Calculated properties

| compound | symmetry | case | functional | remark | result |
|---|---|---|---|---|---|
| ordered TiSi0.625Ge0.375 | C2/m, no. 12 | -3% isotropic strain within the (100) plane | MACE-MPA-0 (machine-learned potential) | doubtful | strain energy per atom 9.651 meV per atom; average in-plane normal stress (+ tensile, − compressive) -3.926 GPa |
| SiO2 | P6222 | +4.5% shear strain between [11-20] and [1-100] | DFT (PBE) | - | strain energy per atom 4.924 meV per atom; σ_shear 2.496 GPa |
| ordered Zr0.5Ti0.5MoSi2 | Pmm2, no. 25 | -2% uniaxial deformation along [001] | DFT (PBE) | doubtful | strain energy per atom 2.789 meV per atom |
| TaAl5 | R-3c, no. 167 | +2.25% strain along the [0001] axis, no transverse cell relaxation | DFT (PBE) | doubtful | strain energy per atom 6.700 meV per atom |
| Sn4GeSeTe4 | R3m | +2.4% biaxial strain in the (0001) plane | PET-OMAD-S (machine-learned potential) | - | strain energy per atom 4.845 meV per atom; average in-plane normal stress (+ tensile, − compressive) 1.095 GPa |
| InGa3Al2N6 | Cm | +3.38% shear strain between [100] and [010] | DFT (PBE) | - | strain energy per atom 4.081 meV per atom; σ_shear 3.215 GPa |
| ordered Ga0.6Al0.4P0.2As0.8 | R3m, no. 160 | +1% uniaxial deformation along [0001] | DFT (PBE) | - | strain energy per atom 0.861 meV per atom; σ_uniaxial (tensile > 0) 1.256 GPa |
| Hf3ZrTi2N6 | Pm | -0.75% biaxial strain in the (001) plane | PET-OMAD-S (machine-learned potential) | - | strain energy per atom 1.554 meV per atom; average in-plane normal stress (+ tensile, − compressive) -3.094 GPa |